[PBEsol ΔSCF on r2SCAN+rVV10 geometries] α-cristobalite SiO2(101) with 4.9 single silanols per nm², surface O atom (bonded to Si, and to Zr of the adsorbate; 0.2 Å below the adsorbate-free surface's top heavy atom) beside the adsorbed product of the step O-Zr(C5H5)(NMe2)2* + O3 → O-Zr(C5H5)(NMe2)(NMeCH2-OOOH)* (earlier: ZrCp(NMe2)3 binds at O-H and loses NMe2 as HNMe2), coverage 0.61 per nm² (remark: its lab check passed, but had no case like this; the product may have lower forms): O 1s core-level binding energy (CLBE, from the surface's pre-adsorption vacuum level, aligned to one measured peak) = 536.68 eV, O 1s binding energy shift relative to the substrate peak = -1.26 eV
[r2SCAN with semicore states] low-density amorphous structure of InGaZnO4 at 5.53 grams per cubic centimetre, Ga atom (bonded to 4 O at 1.83 to 1.90 Å) (the 2nd highest in coupling of 4 such), defect-free, quenched sample 2 (remark: such values missed their lab check; a learned potential made the glass): NQCC C_Q for Ga-71 = 21.7 MHz
[r2SCAN+rVV10] adsorbate-free Ru(0001), C atom (in C13H17HfO; bonded to 3 H and C; C-C 1.47 Å) of reacted Hf(MeCp)2Me(OMe) (split into C13H17HfO (on Ru) and CH3 (on Ru)), coverage 0.63 per nm² (remark: other products may be lower): shortest C-H bond distance = 1.09 Å, max. C-H bond distance = 1.13 Å, height z (z = 0 at the top heavy atom of the adsorbate-free surface) = 2.7 Å